Calculated properties

Compound & Symmetry & Case & Theory & Remark & Result \\
\hline
ZrO$_{2}$($\bar{1}$11) (monoclinic), bare then modified, O ⟶ 2 F at 0.8 nm⁻² & - & recoil ejection of F from the surface, kick along the outward normal to the F atom, which has 2 F-Zr bonds to the surface and lies 0.18 Å below the highest atom, 1.33 nm² cell at 0 K, one trajectory after a recoil of 8.194 eV & r2SCAN molecular dynamics & the fragment may still share charge with the slab where its flight was stopped & E$_{kin}$,⊥ of the F atom at 55.68 fs 2.06 eV \\
HfO$_{2}$ & Pca2$_{1}$ & Sc-Mg pair (Sc$_{\mathrm{Hf}}$–Mg$_{\mathrm{Hf}}$), charge 0, spin 1/2, about C1 symmetry, nucleus: Mg with 7 O at 1.98 to 2.43 Å, part of the defect, 2.43 Å from the atom with the most spin & DD-PBE0 on HSE06 geometries & a lower, rearranged state exists; the electron may be partly the host's own & C$_{Q}$(²⁵Mg) 9.48 MHz; spin-up minus spin-down electron count in the atom's Voronoi cell -0.001 electrons \\
polar Pca2₁ phase of HfO$_{2}$ with 6.25 cat.% La and 6.25 cat.% Ta & - & (001) film at +2% biaxial strain, one quasi-random Hf28La2Ta2O64 cell, uniform polarization reversal with the polar and spacer layers swapping roles & r2SCAN+rVV10 & not checked against measurements; the path passes a structure below both polar states; the band's highest image may be no saddle & ferroelectric switching barrier 13.4 meV per formula unit \\
AlN(0001) surface with three F atoms per four surface Al atoms & - & Si atom (bonded to 4 H) of intact adsorbed SiH4, coverage 1.00 per nm² & PBEsol ΔSCF on r2SCAN+rVV10 geometries & not checked against measurements; the slab has an unscreened polarization field; a bond of the surface opens & Si 2p3/2 CLS relative to Si coordinated to 4 H in an isolated SiH$_{4}$ molecule -0.10 eV \\
OH-terminated amorphous InGaZnO$_{4}$ (6.9 OH nm⁻²) & - & gain peak (mostly the antisymmetric C-H stretch of CH3 bonded to C) in the infrared difference spectrum (after less before, reacting groups only, field normal to the surface, 20 cm-1 line width) of the step O-H* + Si(OEt)4 → O-Si(OEt)3* + EtOH, 1.2 nm² cell & r2SCAN+rVV10 & not checked against measurements; one small patch, and a learned potential made the glass; the product may have lower forms & IR intensity increase ΔI per cell, as one line of the same peak height 35 km/mol \\
HfF4(-111) & - & reaction Hf* + 4 F* + HNMe2(g) → Hf vacancy + HfF3(NMe2)(g) + HF(g) at a top Hf atom (originally bonded to 6 F), 1.78 nm² cell & r2SCAN+rVV10 & this method missed its lab check on which materials etch & energy of the overall reaction per atom removed 4.06 eV \\
single CO$_{2}$ molecule on freestanding single-layer h-BN with a 13-atom pore of the three rings around one B, its 9 edge atoms each terminated by one H & - & - & RPBE-D3(0) on r2SCAN+rVV10 geometries & r2SCAN+rVV10 missed its lab check on the few such cases measured & adsorption energy E$_{ads}$ in the physisorbed state (negative when bound) -0.261 eV \\
Ir(111) with no preadsorbed species & - & band of the bend of CH bonded to two C and Ru (mixed with the C-C stretch of CH bonded to two C and Ru; the 3rd highest in wavenumber of 6 such; 2 modes per cell) at the reacting site after the step RuCp2 → Ru(C5H5)* + C5H5*, 1.0 nm² cell & r2SCAN+rVV10 & the product may have lower forms & assigned motion's contribution to the vibrational band 66 % \\